Computed values

When MgAl2GeN4 (I-42m) is calculated with DFT-r2SCAN (remark: without LO-TO splitting), the top zone-centre optical mode is 735 cm⁻¹.